At the r2SCAN level, hexagonal Al2Pd3La (space group P6/mmm) shows a formation energy of -0.90 eV/atom.
According to r2SCAN, the (110) surface of Be2WMoN4 (space group Pmn21) has a surface energy γ of 2.44 J/m^2.
At the r2SCAN level, monoclinic ZnV4Si7 (space group C2/c) shows a G of 128 GPa and a modulus of elasticity of 310 GPa.
According to PBEsol, trigonal VTi9B2Sb6 (space group P312) has a net magnetization of 0.00 μB/atom.
At the r2SCAN level, a neutral vacancy on the O sublattice in Ruddlesden–Popper Sn2Ba3O7 shows a total magnetic moment change ΔM upon vacancy formation of 0.00 μB.
According to r2SCAN, against HSE06's band edges, H at an interstitial site in triclinic SrGeO3 (space group P-1) has a donor ionisation energy (E_C − E_D) of 1.18 eV, a defect acceptor level above the valence band edge of 4.22 eV, a deepest defect transition level, from the nearer of the VBM and CBM of 1.18 eV and an E_f(H_i⁺) at the VBM referenced to H2(g) of -2.65 eV.
At the r2SCAN level, triclinic MoAs2S (space group P-1) shows a V/N of 20.5 A^3/atom.
According to r2SCAN, Sr2PbO4-type SnCd2O4 has a crystal density of 7.62 g/cm³, an energy relative to the most stable decomposition products of -15 meV/atom and an atomization energy per atom of 3.92 eV/atom.